According to rSCAN, trigonal CaV2As2 (space group P-3m1, #164) (+0.75% biaxial strain in the (0001) plane) has a density of electronic states g(E) within roughly 0.2 eV on either side of the Fermi level of 0.441 states/eV per atom. According to GFN1-xTB (tight binding), trigonal GeSi2 (space group P-3m1, #164) (-2.4% uniaxial strain along [1-100]) (remark: without LO-TO splitting) has a maximum zone-center phonon frequency (no LO-TO splitting) of 451 cm^-1.